DFT results

According to HSE06, Bi on Si's site next to Te on Si's site in diamond cubic Si in Fd-3m (in its lowest form at each charge) (remark: a charge isn't stable at this strain) has a transition level above the valence band top at +2% biaxial strain in the (001) plane in the most favourable orientation (+1/0) of 0.834 eV.
According to HSE06, the As_Ga-Cu_Ga complex in zinc-blende gallium arsenide (in its lowest form at each charge) (remark: a charge isn't stable at this strain) has a transition level above the valence band top at +2% biaxial strain in the (001) plane in the most favourable orientation (+1/0) of -0.018 eV.